film of tetragonal CoSn2 (101) on wurtz-stannite Cu2HgSiSe4 (010)
functional: r2SCAN+rVV10 with HSE06 band edges
remark: this method failed a lab check: a barrier's change between two metals on one substrate
n-SBH: -0.04 eV
p-SBH: 1.08 eV

Hf (0001) bonded to Sb2O3 (100)
functional: r2SCAN+rVV10 with HSE06 band edges
n-SBH: 1.01 eV

P42/mnm MoO2(100) on R-3m CaGa2As2(10-14)
functional: r2SCAN+rVV10 with HSE06 band edges
remark: this method failed a lab check: a barrier's change between two metals on one substrate
n-SBH: 1.10 eV
p-SBH: -0.70 eV

film of Nb3Ir on SiGe (110)
functional: r2SCAN with HSE06 band edges
remark: this method failed its lab check
n-SBH: 0.52 eV
p-SBH: 0.52 eV

film of orthorhombic AuSn4 (010) on tetragonal TeO2 (101)
functional: r2SCAN+rVV10 with HSE06 band edges
remark: this method failed a lab check: a barrier's change between two metals on one substrate
n-SBH: 1.17 eV
p-SBH: 2.95 eV

Fm-3m Ir(100) on F-43m CdSe(100)
functional: r2SCAN+rVV10 with HSE06 band edges
remark: this method failed a lab check: a barrier's change between two metals on one substrate
n-SBH: 0.63 eV
p-SBH: 0.76 eV

Nb5Si3 on Si(001), with segregated O
functional: r2SCAN with HSE06 band edges
remark: this method failed its lab check
n-SBH: 0.40 eV
p-SBH: 0.72 eV

Co (0001) bonded to polar orthorhombic hafnia-structured HfO2 (210)
functional: r2SCAN+rVV10 with HSE06 band edges
n-SBH: 2.64 eV

HfB2 on ZnSe(001)
functional: r2SCAN with HSE06 band edges
remark: this method failed a lab check: a barrier's change between two contacts on one III–V crystal; this method failed a lab check: a barrier's change between two nitrides or other such compounds on Si or Ge
n-SBH: 1.01 eV
p-SBH: 1.28 eV

film of AgZn on 4H-SiC (0001)
functional: r2SCAN with HSE06 band edges
remark: this method failed its lab check
n-SBH: 1.51 eV
p-SBH: 1.62 eV

film of NiP on AlGaN2 (10-10)
functional: r2SCAN with HSE06 band edges
remark: this method failed its lab check
n-SBH: 1.90 eV
p-SBH: 2.28 eV

Zr5Ge3 on Ga2AsP(001)
functional: r2SCAN with HSE06 band edges
remark: this method failed its lab check
n-SBH: 0.95 eV
p-SBH: 0.86 eV

Im-3m W(110) on P61 In2Se3(10-10)
functional: r2SCAN+rVV10 with HSE06 band edges
remark: this method failed a lab check: a barrier's change between two metals on one substrate
n-SBH: 0.15 eV
p-SBH: 1.72 eV

film of Ba on BAs (110)
functional: r2SCAN with HSE06 band edges
remark: this method failed a lab check: a barrier's change between two contacts on one III–V crystal; this method failed a lab check: a barrier's change between two nitrides or other such compounds on Si or Ge
n-SBH: 1.42 eV
p-SBH: 0.34 eV

film of CaSi2 on AlN (000-1)
functional: r2SCAN with HSE06 band edges
remark: this method failed its lab check
n-SBH: 1.84 eV
p-SBH: 3.76 eV

Ti2AlC on diamond(111)
functional: r2SCAN with HSE06 band edges
remark: this method failed its lab check
n-SBH: 4.32 eV
p-SBH: 0.98 eV

film of Zr2Ni on O-terminated diamond (111)
functional: r2SCAN with HSE06 band edges
remark: this method failed its lab check
n-SBH: 3.68 eV
p-SBH: 1.62 eV

Cu (001) bonded to Li2SiO3 (100)
functional: r2SCAN+rVV10 with HSE06 band edges
n-SBH: 3.17 eV

film of YSb on 6H-SiC (000-1)
functional: r2SCAN with HSE06 band edges
remark: this method failed its lab check
n-SBH: 1.72 eV
p-SBH: 1.19 eV

film of Yb3Si5 on InAlP2 (001)
functional: r2SCAN with HSE06 band edges
remark: this method failed a lab check: a barrier's change between two contacts on one III–V crystal; this method failed a lab check: a barrier's change between two nitrides or other such compounds on Si or Ge
n-SBH: 0.33 eV
p-SBH: 1.90 eV

Cd (0001) bonded to NaF (110)
functional: r2SCAN+rVV10 with HSE06 band edges
n-SBH: 3.23 eV

film of NbRh on Ge (100)
functional: r2SCAN with HSE06 band edges
remark: this method failed its lab check
n-SBH: 0.51 eV
p-SBH: 0.14 eV

Pd on GaN(0001)
functional: r2SCAN with HSE06 band edges
remark: this method failed its lab check
n-SBH: 1.46 eV
p-SBH: 1.69 eV
expt.: Pd on GaN: Schottky barrier for electrons 0.96 eV, Schottky barrier for holes 1.5 eV (p-type, chemically cleaned, air-exposed, SXPS)

film of ZrPt3 on AlGaN2 (000-1)
functional: r2SCAN with HSE06 band edges
remark: this method failed its lab check
n-SBH: 2.41 eV
p-SBH: 1.77 eV